Calculated properties

We ran r2SCAN meta-GGA on Sc₂GaN₃ in P3m1 and found that its ρ_calc is 4.89 g/cc, its energy above the convex hull of competing phases is 34 meV/atom, its cohesive energy (E_coh) is 5.85 eV per atom and its density of states at the Fermi level is 0.07 per eV per atom. When NbAuSn₂ in I4/mmm is calculated with r2SCAN meta-GGA, the mean atomic volume is 20.1 Å³ per atom. When BaZrSnO5 in C2/m is calculated with r2SCAN meta-GGA, the total magnetic moment per atom is 0.00 Bohr magnetons per atom. We ran r2SCAN meta-GGA on Sr₃Nb₂CS₄ in Cmmm and found that its maximum local magnetic moment is 0.49 μ_B, its saturation magnetization is 0.00 T, its Fermi-level spin polarization magnitude is 0.00 % and its energy advantage of parallel spin alignment over the best alternative arrangement is -32 meV per magnetic atom. We ran r2SCAN+DMFT at 600 K with a fixed double counting, paramagnetic on Mn3Ru in Immm (double counting: fixed, bands: r2scan, kelvin: 600) and found that its paramagnetic DMFT band gap is 0.0 eV, its long-lived local magnetic moment (DMFT) is 2.84 μ_B and its maximum root-mean-square z component of the instantaneous local moment in DMFT is 3.22 μ_B. When ZrNbWN5 in P21/c is calculated with r2SCAN meta-GGA, the ρ_calc is 6.85 g/cc and the cohesive energy (E_coh) is 6.53 eV per atom. We ran r2SCAN meta-GGA on the (101) surface of Zn2Ti3O8 in P-4 and found that its E_surf is 0.74 J/m2. We ran r2SCAN+U+rVV10 on Cr2OCl4 in C2/m and found that its ρ_calc is 3.21 g/cc. When Ti₁₀FeSb₅ in I422 is calculated with r2SCAN meta-GGA, the E_f is -0.53 eV per atom. When ZnSnSb₂ in I4̄2d is calculated with r2SCAN+rVV10, the total magnetic moment per atom is 0.00 Bohr magnetons per atom. When FePdSbO₅ in P2₁/c is calculated with r2SCAN+U+rVV10, the ρ_calc is 6.24 g/cc. When KBaRuH6 in I-4m2 is calculated with r2SCAN meta-GGA, the mean atomic volume is 14.7 Å³ per atom. We ran r2SCAN meta-GGA on FeCoSi in P6̄2m and found that its anisotropy field μ0H_A (self-consistent r2SCAN) is 2.6 T, its hardness parameter κ from self-consistent r2SCAN calculations is 1.12, its upper bound on the magnetic energy product calculated self-consistently with r²SCAN is 221 kJ/m³ and its μ_0M (r2SCAN) is 1.05 T. We ran r2SCAN meta-GGA on MnPdGe₂ in P2₁ and found that its total magnetic moment per atom is 0.00 Bohr magnetons per atom. We ran r2SCAN meta-GGA on CuHfVO₅ in P1̄ and found that its mean atomic volume is 10.6 Å³ per atom. We ran r2SCAN+rVV10 on the Th₃Sb₃As(134̄1) surface in R3c (remark: may be polar) and found that its E_surf is 1.21 J/m2. When C16TeS2 in P-1 is calculated with r2SCAN+rVV10, the E_f is 0.03 eV per atom. When Cu₃Si₂Bi₃ in Pm is calculated with r2SCAN+rVV10, the ρ_calc is 8.47 g/cc, the energy above the convex hull of competing phases is 69 meV/atom, the cohesive energy (E_coh) is 3.68 eV per atom and the density of states at the Fermi level is 0.23 per eV per atom. When Mn₂MoO₆ in P4₂/mnm is calculated with r2SCAN+U, the energy advantage of parallel spin alignment over the best alternative arrangement is -6 meV per magnetic atom. When MnTa₅N₃ in Cm is calculated with r2SCAN meta-GGA, the ρ_calc is 14.14 g/cc, the cohesive energy (E_coh) is 7.27 eV per atom and the density of states at the Fermi level is 0.34 per eV per atom. We ran r2SCAN meta-GGA on Li₂(B₂H₇)(BH₄) in Cmmm and found that its E_f is -0.27 eV per atom. We ran r2SCAN+rVV10 on BaHgSnTe₄ in I222 and found that its E_f is -0.74 eV per atom. We ran r2SCAN+rVV10 on Y₂Pt₂Te₅ in P2₁/m and found that its mean atomic volume is 29.9 Å³ per atom. We ran diffusion Monte Carlo on cohesion (with LDA's fixed nodes, against r2SCAN) on CaScCCl in P6₃mc and found that its cohesive energy correction ΔE_coh from diffusion quantum Monte Carlo is -0.22 eV per atom.